Sc2In4O9 (space group No. 8) / DFT-PBEsol / average distance from In to its 6 nearest neighbors 2.199 Å / average distance from Sc to its 6 nearest neighbors 2.186 Å
ZnWO4 (space group P2/c), (001) surface, 10.0 Å film / DFT-PBE / surface energy σ 0.77 J m-2
(110)-oriented TiNbCu4 surface (space group No. 38), slab thickness = 3.8 Å / DFT-r2SCAN / density of states within about 0.2 eV of the Fermi energy 0.797 states/eV per atom
ZnCdTe2 (space group No. 115) / DFT-r2SCAN (remark: doubtful: it includes the strain energy of another functional's geometry) / mixing energy relative to ZnTe and CdTe in the F-43m structure 12.55 meV/atom
MgBe3O4 (space group No. 8) / MACE-MPA-0 (machine-learned potential) / heat of formation -2.72 eV per atom
(11-20)-oriented Ge3C surface (space group No. 187), slab thickness = 7.2 Å / PET-OMat-S (machine-learned potential) / surface energy σ 0.01 J m-2
La2YNbO7 (space group No. 40) / DFT (LDA) / heat of formation -3.70 eV per atom
D022 TaPd3 (space group I4/mmm), (100) surface, 3.9 Å film / DFT-PBE / work function Φ 4.88 eV
(10-10)-oriented hafnium nitride surface (space group No. 194), slab thickness = 5.5 Å / DFT-PBE / work function Φ 3.89 eV [observed: HfN (Fm-3m): work function = 3.7 eV]
molybdenum mononitride (space group No. 194), neutral B interstitial, supercell of 32 atoms, under molybdenum-rich conditions / DFT-r2SCAN / E_form 4.87 eV
Sb2Se2Te (space group No. 160), freestanding sheet, thickness of 3 layers / DFT (LDA) (remark: doubtful) / electron affinity χ 4.58 eV
(100)-oriented HfTiGe2Si2 surface (space group No. 5), slab thickness = 6.5 Å / DFT-PBEsol / work function Φ 4.21 eV